Calculated properties

C5H5Cl2CuNO (P21/c) by r2SCAN+rVV10 → band-gap shift per unit pressure -96.0 meV/GPa, calculated change in band gap per unit volumetric strain 1.21 eV, calculated volume deformation potential of the minimum direct band gap 1.22 eV, slope of ln(magnetic moment) vs. ln(volume) -0.35, bulk modulus 12.6 GPa
Sr2NdCu2NbO8 (I4/mcm) by r²SCAN (remark: 4f levels left out; 4f moments left out) → band-gap shift per unit pressure 4.0 meV/GPa, calculated change in band gap per unit volumetric strain -0.57 eV, calculated volume deformation potential of the minimum direct band gap 0.05 eV, slope of ln(magnetic moment) vs. ln(volume) 0.27, bulk modulus 141 GPa